First-principles data

Formula & Case & Functional & Remark & Shortest C(adsorbate)-Ga(surface) bond length [Å] & Largest adsorption-induced change in Si-C bond length [Å] & Largest adsorption-induced change in C-H bond length [Å] \\
\hline
SiMe4 adsorbed on bare β-Ga2O3(010) & adsorbed as the whole molecule, 0.73 per square nanometre & r2SCAN+rVV10 & the surface is metastable, as it has a lower form & 2.51 & 0.023 & 0.015 \\